We ran r2SCAN meta-GGA on orthorhombic Au₃Ge₄La₂Pd (C222, no. 21) and found that its N(E) within ~0.4 eV of E_F is 0.385 states/eV per atom. We ran HSE06 hybrid DFT on neutral interstitial H in tetragonal AlGa₄Mn (I4/mcm, no. 140) (24-atom simulation cell) and found that its N(E) within ~0.4 eV of E_F is 0.281 states/eV per atom, its spin polarisation near the Fermi level is -42.07 %, its net spin magnetic moment per cell is 10.78 μB and its largest single-site spin moment (m_max) is 3.083 μB. When a neutral In-on-As antisite defect in orthorhombic AlAsInSb (Pmmn, no. 59) (32-atom simulation cell) is calculated with DFT-LDA, the N(E) within ~0.4 eV of E_F is 0.382 states/eV per atom. We ran TM on hexagonal GaRhU (P-62m, no. 189) and found that its N(E) within ~0.4 eV of E_F is 1.319 states/eV per atom, its spin polarisation near the Fermi level is 47.53 % and its largest single-site spin moment (m_max) is 1.844 μB. We ran vdW-DF-cx on a Ca dopant on a vanadium site in paramontroseite O₂V (1 of 8 replaced) and found that its N(E) within ~0.4 eV of E_F is 0.384 states/eV per atom, its spin polarisation near the Fermi level is 69.42 %, its net spin magnetic moment per cell is 4.973 μB and its largest single-site spin moment (m_max) is 1.321 μB. We ran GGA-PBEsol on rhombohedral AgCu₃In₄Te₈ (R3m, no. 160) and found that its N(E) within ~0.4 eV of E_F is 0.162 states/eV per atom and its formation energy referenced to the R3m phases of CuInTe₂ and AgInTe₂ is 0.488 meV per atom. When Rh substituting for Co in Hf2Ir2Co2InAl (P-4m2) (1 in 8) is calculated with r2SCAN meta-GGA, the N(E) within ~0.4 eV of E_F is 0.265 states/eV per atom, the spin polarisation near the Fermi level is 79.51 %, the net spin magnetic moment per cell is 8.02 μB and the largest single-site spin moment (m_max) is 1.510 μB. We ran r2SCAN meta-GGA on a Sn dopant on an Al site in cubic AlIr₇ (Fm-3m, no. 225) (1 of 4 replaced) and found that its N(E) within ~0.4 eV of E_F is 0.765 states/eV per atom. When Au2Ag2SnBi (I4mm) is calculated with r²SCAN+SOC, the N(E) within ~0.4 eV of E_F is 0.333 states/eV per atom. We ran HISS on RuNiCu2Al4 (Amm2) and found that its N(E) within ~0.4 eV of E_F is 0.208 states/eV per atom. We ran HSE06 hybrid DFT on a sheet of NbSn2S6 and found that its N(E) within ~0.4 eV of E_F is 0.169 states/eV per atom. When a Pt dopant on a Ni site in tetragonal GeNi (P4/nmm, no. 129) (1 of 16 replaced) is calculated with rVV10, the N(E) within ~0.4 eV of E_F is 0.345 states/eV per atom.